Formula & Space group & System & Functional & Calculated direct gap Eg,dir [eV] & experiment \\
\hline
sodium lanthanum zirconium oxide (NaLaZr2O6) & Imm2 & - & WC & 3.841 & - \\
SnTe & F-43m & - & hybrid DFT (HSE06) & 1.135 & SnTe (rock-salt, Fm-3m): band gap 0.3 eV (0 K, direct) \\
scandium oxide (Sc2O3) & R3m & ε_[1-100] = -1%, uniaxial & DFT (PBE) & 3.598 & unstrained Sc2O3 (Ia-3): band gap 5.9 eV (single crystal) \\
SnSi5C6 & Cm & -1% biaxial strain in the (001) plane & HSE06@PBE & 2.387 & - \\
27R-SiC & R3m & - & HSE06+D4 & 4.205 & SiC (3C, F-43m): smallest direct gap 6.0 eV (298 K) \\
Hf2SiGeO8 & I-4 & - & DFT (PBE) & 4.633 & - \\
thallium gallium sulfide (TlGaS2) & P-6m2 & - & hybrid DFT (HSE06) & 1.017 & TlGaS2 (monoclinic, C2/c): smallest direct gap 2.62 eV (single crystal, low temperature, exciton peak plus estimated exciton binding energy, exciton absorption) \\
TlCs2SbBr6 & Fm-3m & - & DFT (PBE) & 1.246 & - \\